Calculated properties

Crystal & Symmetry & Theory & Remark & Mixing energy relative to Li₂ClI and Na₂ClI in the I-42d structure [meV per atom] \\
\hline
NaLiClI & Cc, no. 9 & HSE06 & doubtful: it includes the strain energy of another functional's geometry & -3.276 \\